t-PbTiO$_3$ with V_O at the 180° DW on (100), strained to match SrTiO$_3$ in a and b, defect carrying charge +2 at (0.5, 0, 0.5) in units of the non-polar parent's lattice vectors, sheet density of one defect per 65 Å² of wall, wall translated with a flat profile / LDA on r2SCAN+rVV10 geometries (remark: not checked against measurements; may not be converged with the cell's length) / total barrier to moving the same area of domain wall with no defect present 0.360 eV
O vacancy at the 180° domain wall on (100) in polar orthorhombic (Pca2₁) HfO$_2$, with the tetragonal pattern reversed and the polar layers in register, charge +1, defect at (0.25, 0.75, 0.25) of the non-polar parent's cell, 3-fold O site, one defect per 51 Å² of wall, wall moving with oxygen crossing the cation plane / LDA on r2SCAN+rVV10 geometries (remark: not checked against measurements) / total barrier to moving the same area of domain wall with no defect present 0.124 eV
Al_Hf + V_O complex at the (110)-plane 180° domain wall in Pca2₁ orthorhombic Hf$_{0.5}$Zr$_{0.5}$O$_2$, with the tetragonal pattern reversed and the polar layers in register, cations ordered in planes that alternate along c, charge +1, defect at (0, 0, 0) and (0.25, -0.25, 0.25) of the non-polar parent's cell, 3-fold O site, one defect per 74 Å² of wall, wall moving with oxygen crossing the cation plane / LDA on r2SCAN+rVV10 geometries (remark: not checked against measurements; depends on the cell's width) / total barrier to moving the same area of domain wall with no defect present 0.257 eV
Sr_Hf + V_O complex at the (100)-plane 180° domain wall in Pca2₁ orthorhombic HfO$_2$, with the tetragonal pattern reversed and the polar layers in register, charge 0, defect at (0, 0, 0) and (0.25, -0.25, 0.25) of the non-polar parent's cell, 3-fold O site, one defect per 51 Å² of wall, wall moving with oxygen crossing the cation plane / HSE06 on r2SCAN+rVV10 geometries (remark: not checked against measurements) / total barrier to moving the same area of domain wall with no defect present 0.097 eV
Hf-site La at the (011) head-to-tail 90° domain boundary in ferroelectric Pca21 HfO$_2$, twin wall (a,b,c) → (a,c,b), defect of charge -1 at fractional coordinates (0.5, 0.5, 0) of the nonpolar parent phase, one per 74 Å² of wall, no oxygen leaves its cation tetrahedron as the wall moves / LDA on r2SCAN+rVV10 geometries (remark: not checked against measurements) / total barrier to moving the same area of domain wall with no defect present 0.088 eV
a vacancy of Al paired with O in place of N at the 180° domain wall on (10-10) in wurtzite AlN, the zigzag inversion boundary IDB*, charge -2, defect at (0.333, 0.667, 0) and (0.333, 0.667, -0.5) of the non-polar parent's cell, one defect per 93 Å² of wall, wall moving held flat / HSE06 on r2SCAN+rVV10 geometries (remark: not checked against measurements) / total barrier to moving the same area of domain wall with no defect present 3.071 eV
La-doped Pca21 Hf$_{0.5}$Zr$_{0.5}$O$_2$ (La_Hf + V_O pair at a head-to-tail 90° DW, wall plane (011)), a twin that exchanges b and c, by the operation (a,c,b), cations ordered in planes that alternate along a, charge +1, defect at (0, 0, 0) and (0.25, -0.25, -0.25) of the non-polar parent's cell, 3-fold O site, one defect per 75 Å² of wall, wall moving with oxygen staying in its cation tetrahedron / HSE06 on r2SCAN+rVV10 geometries (remark: not checked against measurements) / total barrier to moving the same area of domain wall with no defect present 0.041 eV
Ga_Zn substitutional defect at the 180° DW on (21$\bar{3}$0) in wz-ZnO, kinked IDB*, kink spacing 2½ cells, migrating by kink motion, charge state +1, one defect per 89 Å² of wall / PBEsol on r2SCAN+rVV10 geometries (remark: not checked against measurements) / total barrier to moving the same area of domain wall with no defect present 0.482 eV
Y_Zr + V_O complex at the (010)-plane 180° domain wall in Pca2₁ orthorhombic ZrO$_2$, Pbca-type wall reversing the tetragonal pattern but keeping polar-layer registry, q = +1 complex involving a 3-coordinate O site, at (0, 0, 0) and (0.25, -0.25, -0.25) in the paraelectric parent cell, one per 54 Å² of wall, switching path with O going through the cation plane / r2SCAN on r2SCAN+rVV10 geometries (remark: not checked against measurements) / total barrier to moving the same area of domain wall with no defect present 0.688 eV
O vacancy at the 180° domain wall on (010) in polar orthorhombic (Pca2₁) Hf$_{0.5}$Zr$_{0.5}$O$_2$, Pbca-like wall with tetragonal mode reversed and polar layers in registry, layered cation order along c, q = +1, defect at (0.25, 0.75, 0.25) in the nonpolar parent cell, 3-fold coordinated O site, one defect per 53 Å² of wall, wall motion with O passing through the cation plane / HSE06 on r2SCAN+rVV10 geometries (remark: not checked against measurements) / total barrier to moving the same area of domain wall with no defect present 0.849 eV
fluorine substituted for oxygen at the head-to-tail 90° (101) domain boundary in tetragonal PbTiO$_3$, +1 charge state, defect on the (0.5, 0.5, 0) site of the nonpolar parent phase's unit cell, one defect for every 89 Å² of wall / r2SCAN on r2SCAN+rVV10 geometries (remark: not checked against measurements; a lower bound) / total barrier to moving the same area of domain wall with no defect present 0.047 eV
La_Zr + V_O complex at the (010)-plane 180° domain wall in Pca2₁ orthorhombic ZrO$_2$, no sign change of the tetragonal X$_2$⁻ mode, polar layers in register, net charge +1, defect at fractional positions (0, 0, 0) and (-0.25, -0.25, -0.25) of the nonpolar parent, O site with CN = 3, wall area 54 Å² per defect, wall migration by the shift-inside path (O stays in its cation tetrahedron) / LDA on r2SCAN+rVV10 geometries (remark: not checked against measurements) / total barrier to moving the same area of domain wall with no defect present 0.174 eV
Al_Zr + V_O complex at the (010)-plane 180° domain wall in Pca2₁ orthorhombic ZrO$_2$, no sign change of the tetragonal X$_2$⁻ mode, polar layers in register, net charge +1, defect at fractional positions (0, 0, 0) and (-0.25, -0.25, 0.25) of the nonpolar parent, O site with CN = 3, wall area 54 Å² per defect, wall migration by the shift-inside path (O stays in its cation tetrahedron) / PBEsol on r2SCAN+rVV10 geometries (remark: not checked against measurements) / total barrier to moving the same area of domain wall with no defect present 0.098 eV
Y-doped Pca21 HfO$_2$ (Y_Hf + V_O pair at a head-to-tail 90° DW, wall plane (011)), a twin that exchanges b and c, by the operation (a,c,b), charge +1, defect at (0, 0, 0) and (0.25, -0.25, -0.25) of the non-polar parent's cell, 3-fold O site, one defect per 74 Å² of wall, wall moving with oxygen staying in its cation tetrahedron / r2SCAN+rVV10 (remark: not checked against measurements) / total barrier to moving the same area of domain wall with no defect present 0.069 eV
Zr in place of Al at the 180° domain wall on (10-10) in wurtzite AlN, the zigzag inversion boundary IDB*, charge +1, one defect per 93 Å² of wall, wall moving held flat / r2SCAN on r2SCAN+rVV10 geometries (remark: not checked against measurements) / total barrier to moving the same area of domain wall with no defect present 3.110 eV
a proton bound to O at the 180° domain wall on (11-20) in R3c LiNbO3, the Y wall, charge +1, defect at (0.25, 0.625, 0.875) of the non-polar parent's rhombohedral cell, one defect per 82 Å² of wall / HSE06 on r2SCAN+rVV10 geometries (remark: not checked against measurements) / total barrier to moving the same area of domain wall with no defect present 0.219 eV